First-principles data

isolated Co adatom on Al(111) with 25% Ir in the top layer by r²SCAN+rVV10 (remark: a lower site may have been missed; the adatom is metastable, as it's lower once it enters or rearranges the surface; the added element's arrangement is assumed) → nearest-neighbor Al distance at the lowest-energy site 2.42 Å, Δz from the clean surface's topmost atom, at the most stable binding site 1.73 Å, size of the adatom's Hirshfeld spin moment at its lowest-energy binding site 2.03 Bohr magnetons